{"compound": "α-alane (AlH3)", "system": "+2% strain applied along the [0001] axis", "method": "LDA", "electron effective mass [electron masses]": 0.30}
{"compound": "Li2FeCoP2", "space_group": "P-4m2", "system": "+1% biaxial strain in the (001) plane", "method": "CHGNet 0.3.0 (machine-learned potential)", "energy relative to the unstrained cell [meV/atom]": 0.879, "mean in-plane stress, positive in tension [GPa]": 1.270}
{"compound": "H2 O1", "space_group": "P4_2nm, #102", "method": "r2SCAN+D3(BJ)", "electron effective mass [electron masses]": 0.45}
{"compound": "Bi4 Se3 Te3", "space_group": "Pm, #6", "system": "+1.5% equibiaxial strain in (001)", "method": "PBE+D3(BJ)", "remark": "doubtful: the k-points may have missed a band edge, or a crossing of bands", "calculated band gap [eV]": 0.67}